Simulation summary

Compound; Case; Theory; Remark; Result
planar-constrained hexagonal h-BeO with 50% of the cations replaced by Mg; σ = 0, single SQS configuration, Be24Mg24O48; r²SCAN+rVV10; -; "volume/cation 18.34 Å^3; c-to-a ratio 1.426"
layered hexagonal (held flat) AlN with Mg on 16.7% of the cation sites and Ti on 16.7% of the cation sites; clamped to the wurtzite phase's (0001) plane at 0% biaxial strain, one quasi-random Al32Mg8Ti8N48 cell; r²SCAN+rVV10; -; "volume/cation 19.36 Å^3; c-to-a ratio 1.383; half the trace of the in-plane stress tensor (tensile positive) -29.4 GPa"
Hf0.5Zr0.5O2 (Pca2₁); biaxially strained (+1%) (101) film, single Hf16Zr16O64 SQS, coherent polarization reversal by exchange of the polar and nonpolar spacer layers; r²SCAN+rVV10; another path to the same state is lower; "volume per cation site at the transition state 35.92 Å^3; calculated band gap (at the transition state) 5.0 eV"
polar orthorhombic (Pca21) Hf0.75Zr0.25O2 with Si on 6.25% of the cation sites; stress-free, one quasi-random Hf23Zr7Si2O64 cell, uniform polarization reversal with the polar and spacer layers swapping roles; r²SCAN+rVV10; -; "volume per cation site at the transition state 34.62 Å^3; calculated band gap (at the transition state) 5.0 eV"
layered hexagonal AlN kept flat, O substituting on 6.25% of the anion sites, with vacancies on 2.08% of the cation sites compensating; clamped to the wurtzite phase's (0001) plane at -3% biaxial strain, Al47N45O3 cell; r²SCAN+rVV10; -; "volume/cation 17.98 Å^3; c-to-a ratio 1.521; half the trace of the in-plane stress tensor (tensile positive) -57.1 GPa"
wurtzite AlN co-doped with Mg (25% of cation sites) and W (8.33% of cation sites); zero stress, single Al32Mg12W4N48 SQS, homogeneous polarization switching via the nonpolar h-BN-like phase; r²SCAN+rVV10; an electronic state is unsure; "volume per cation site at the transition state 21.26 Å^3; c/a ratio in the transition-state geometry 1.301"
polar o-ZrO2 co-doped on the cation sublattice with Ba (6.25%) and Nb (12.5%); zero pressure, single Zr26Nb4Ba2O64 SQS realization, lowest switching path found with all atoms free to move independently, 32 f.u.; r²SCAN+rVV10; -; "volume per cation site at the transition state 34.76 Å^3; calculated band gap (at the transition state) 3.0 eV"
HfO2:Gd (Pca2₁, 12.5% cation-site substitution, 3.12% of O sites vacant for charge balance); in-plane lattice fixed to the polar phase's (001) plane at 0% biaxial strain, most stable orientation of this phase, one Hf28Gd4O62 special quasirandom structure; r²SCAN+rVV10; -; "volume/cation 34.07 Å^3; half the trace of the in-plane stress tensor (tensile positive) 0.0 GPa"
ZrO2:Ga (Pca2₁, 6.25% cation-site substitution, 1.56% of O sites vacant for charge balance); (111) film, -1% biaxial strain, one Zr30Ga2O63 SQS, lowest-barrier unconstrained switching path found, 32 f.u.; r²SCAN+rVV10; the polar phase is strongly distorted; "volume per cation site at the transition state 33.80 Å^3; calculated band gap (at the transition state) 4.0 eV"
polar o-HfO2 co-doped on the cation sublattice with Sc (9.38%) and P (9.38%); zero stress, one Hf26Sc3P3O64 SQS supercell, coherent switching, oxygen moving across the cation planes, Pbcm pathway; r²SCAN+rVV10; -; "volume per cation site at the transition state 32.54 Å^3; calculated band gap (at the transition state) 4.1 eV"
ZrO2, tetragonal, S.G. P42/nmc, cation sites 6.25% Sr and 12.5% Ta; σ = 0, single SQS configuration, Zr26Ta4Sr2O64; r²SCAN+rVV10; "the tetragonal cell is distorted, and is tetragonal only on average; the atoms moved further after the cell was relaxed, which leaves some stress"; volume/cation 34.55 Å^3
antipolar o-HfO2 (Pbca) with 6.25% of cation sites occupied by Al and 6.25% by Nb; in-plane lattice fixed to the polar phase's (001) plane at +2% biaxial strain, most stable orientation of this phase, one Hf28Al2Nb2O64 special quasirandom structure; r²SCAN+rVV10; -; "volume/cation 33.08 Å^3; half the trace of the in-plane stress tensor (tensile positive) 8.0 GPa"
wurtzite ZnO with Cd on 8.33% of the cation sites; (0001) film at +3% biaxial strain, one quasi-random Zn44Cd4O48 cell; r²SCAN+rVV10; -; "volume/cation 24.57 Å^3; c-to-a ratio 1.504; mean wurtzite internal parameter u 0.3990; half the trace of the in-plane stress tensor (tensile positive) 5.6 GPa"
AlN constrained to the flat-layered hexagonal structure with Y (25% of total cations) segregated to every second cation layer along [0001]; no external stress, supercell composition Al36Y12N48; r²SCAN+rVV10; -; "volume/cation 23.54 Å^3; c-to-a ratio 1.199"
polar orthorhombic (Pca21) ZrO2 with Ge on 6.25% of the cation sites and Sn on 6.25% of the cation sites; stress-free, one quasi-random Zr28Ge2Sn2O64 cell, uniform polarization reversal through the tetragonal structure; r²SCAN+rVV10; -; "volume per cation site at the transition state 33.96 Å^3; calculated band gap (at the transition state) 4.2 eV"
Hf0.5Zr0.5O2:Lu (Pca2₁, 6.25% cation-site substitution, 1.56% of O sites vacant for charge balance); (001) film, 0% biaxial strain, Hf15Zr15Lu2O63 SQS cell, homogeneous polarization switching via the tetragonal phase; r²SCAN+rVV10; -; "volume per cation site at the transition state 33.76 Å^3; calculated band gap (at the transition state) 4.2 eV"
antipolar o-HfO2 (Pbca) with 6.25% of cation sites occupied by Sc and 6.25% by P; σ = 0, single SQS configuration, Hf28Sc2P2O64; r²SCAN+rVV10; -; volume/cation 32.96 Å^3
Sc-substituted Pbca Hf0.5Zr0.5O2 (antipolar orthorhombic), Sc/(all cations) = 12.5%, compensating O vacancy site fraction = 3.12%; in-plane lattice fixed to the polar phase's (001) plane at -2% biaxial strain, most stable orientation of this phase, one Hf14Zr14Sc4O62 special quasirandom structure; r²SCAN+rVV10; -; "volume/cation 33.03 Å^3; half the trace of the in-plane stress tensor (tensile positive) -2.2 GPa"
antipolar orthorhombic (Pbca) ZrO2 with N on 1.56% of the anion sites and Cl on 1.56% of the anion sites; no external stress, supercell composition Zr32O62NCl; r²SCAN+rVV10; -; volume/cation 34.00 Å^3
Y-substituted Pbca Hf0.5Zr0.5O2 (antipolar orthorhombic), Y/(all cations) = 12.5%, compensating O vacancy site fraction = 3.12%; in-plane lattice fixed to the polar phase's (001) plane at 0% biaxial strain, most stable orientation of this phase, one Hf14Zr14Y4O62 special quasirandom structure; r²SCAN+rVV10; -; "volume/cation 34.17 Å^3; half the trace of the in-plane stress tensor (tensile positive) 0.6 GPa"
Hf0.75Zr0.25O2:Sr (Pca2₁, 3.12% cation-site substitution, 1.56% of O sites vacant for charge balance); stress-free, single Hf23Zr8SrO63 special quasirandom structure, collective polarization reversal through the nonpolar tetragonal intermediate; r²SCAN+rVV10; -; "volume per cation site at the transition state 33.60 Å^3; calculated band gap (at the transition state) 4.2 eV"
Be/Sn co-substituted GaN in the layered hexagonal phase, kept flat, with cation-site fractions of 4.17% and 4.17%, respectively; σ = 0, single SQS configuration, Ga44Be2Sn2N48; r²SCAN+rVV10; -; "volume/cation 22.32 Å^3; c-to-a ratio 1.445"
wurtzite GaN with Li on 4.17% of the cation sites and Hf on 8.33% of the cation sites; stress-free, one quasi-random Ga42Hf4Li2N48 cell, uniform polarization reversal through the layered hexagonal structure; r²SCAN+rVV10; -; "volume per cation site at the transition state 22.61 Å^3; c/a ratio in the transition-state geometry 1.396; calculated band gap (at the transition state) 1.7 eV"
Ca-substituted Pbca Hf0.5Zr0.5O2 (antipolar orthorhombic), Ca/(all cations) = 6.25%, compensating O vacancy site fraction = 3.12%; in-plane lattice fixed to the polar phase's (001) plane at -2% biaxial strain, most stable orientation of this phase, one Hf15Zr15Ca2O62 special quasirandom structure; r²SCAN+rVV10; -; "volume/cation 33.55 Å^3; half the trace of the in-plane stress tensor (tensile positive) -0.5 GPa"